DFT-PBEsol predicts that a 2D sheet of chromium molybdenum oxide (CrMoO₆) (+0.5% biaxial strain in its plane) has a calculated band gap of 1.22 eV. GW (G₀W₀@PBE) gives Si2N2O (Cmc21) (at 16 GPa) a calculated band gap of 7.80 eV.